monoclinic PtAs2 [C2/c] by HSE06 hybrid DFT => calculated lowest direct bandgap 1.090 eV
monoclinic SnGe4Si7 [Cm] by r2SCAN meta-GGA => GH 58.49 GPa, VRH-averaged elastic modulus E 141.7 GPa, ν_VRH 0.211, Vickers hardness predicted by an empirical model 8.832 GPa, polycrystalline longitudinal sound velocity 6.476 km s⁻¹